Computed values

## Cl_O in amorphous In-Ga oxide (In:Ga = 3:1), at the oxygen site bound to gallium at 1.84 and 1.88 Å and to indium at 2.18 Å before defect formation
HSE results
remark: a learned potential made the glass; not checked against measurements; one site in one model
Fermi level, counted upwards from the conduction band minimum, at which the ion takes two electrons and parts into a neutral O vacancy and a distant ion (charge +1): 0.68 eV

## F on O's site in amorphous Ga-Zn oxide (Ga:Zn = 1:1), mean over sites
HSE results
remark: a learned potential made the glass; not checked against measurements
Fermi level, counted upwards from the conduction band minimum, at which the ion takes two electrons and parts into a neutral O vacancy and a distant ion (charge +1): 0.05 eV

## a-InGaZnO (In:Ga:Zn = 3:2:1) with one O atom replaced by Cl, at the oxygen site bound to gallium at 1.86 and 1.95 Å and to indium at 2.15 Å before defect formation
HISS results
remark: a learned potential made the glass; not checked against measurements; one site in one model; includes a lasting rearrangement of the glass
Fermi level, counted upwards from the conduction band minimum, at which the ion takes two electrons and parts into a neutral O vacancy and a distant ion (charge +1): 0.88 eV

## F_O in amorphous In-Ga oxide (In:Ga = 1:2), O site coordinated by two Ga (1.85, 2.21 Å) and two In (2.12, 2.19 Å) in the pristine host
DD-PBE0 results
remark: a learned potential made the glass; not checked against measurements; one site in one model
Fermi level, counted upwards from the conduction band minimum, at which the ion takes two electrons and parts into a neutral O vacancy and a distant ion (charge +1): -0.12 eV